DFT results

GGA-PBE gives Zn₆SSe₅ (Cm) a mean electron mass of 0.10 electron masses.
GGA-PBEsol predicts that InGa₂Al₃P₆ (indium gallium aluminum phosphide) (Pm) has a lowest optical phonon at the zone centre (negative if imaginary) of 58.75 cm⁻¹, a mean electronic relative permittivity of 9.501 and a long-wavelength refractive index (mean over directions) of 3.082.
r²SCAN+D3(BJ) predicts that In₃Ga₃AlSb₇ (indium gallium aluminum antimonide) (R3m) has a computed band gap of 0.00 eV.
PBE+U gives Rb₂K₄V₂O₇ (rubidium potassium vanadium oxide) (Pc) a lattice constant a of 6.763 Å, a lattice constant b of 9.347 Å, a lattice constant c of 11.45 Å and a β of the conventional cell of 123.3 °.
In experiments on SiC (4H, P63mc), the band gap is 3.26 eV (300 K). LAK gives silicon carbide (P6₃/mmc) a computed band gap of 0.00 eV.
vdW-DF-cx gives TiMo₃CN₃ (P3m1) (ε_biax = +0.8% in the (0001) plane) a density of states within about 0.2 eV of the Fermi level of 0.322 states/eV per atom, an energy relative to the unstrained cell of 2.976 meV/atom and a mean in-plane stress, positive in tension of 5.695 GPa.
LAK gives HfZrSnSe₆ (hafnium zirconium tin selenide) (P3m1) a computed band gap of 0.00 eV.
GFN1-xTB (tight binding) gives Sn₆O (tin oxide) (P3̄1m) (remark: doubtful: it relaxed to a cell whose proportions differ from the given one's by over 8%) a lowest optical phonon at the zone centre (negative if imaginary) of -83.02 cm⁻¹.
PBE0@PBE gives Mg₃ZnTe₄ (magnesium zinc telluride) (P4̄3m) (ε_biax = -1% in the (111) plane) a computed smallest direct gap of 3.294 eV.
WC gives Pt3Cu (Pmmm) a density of states within about 0.2 eV of the Fermi level of 1.392 states/eV per atom and a mean Fermi velocity of 2.649 10⁵ m/s.
GGA-PBE predicts that InAl₅N₆ (indium aluminum nitride) (P31m) has a static permittivity of 9.5.
GGA-PBEsol predicts that alpha-tantalum hemicarbide (remark: doubtful) has a mean Fermi velocity of 4.005 10⁵ m/s.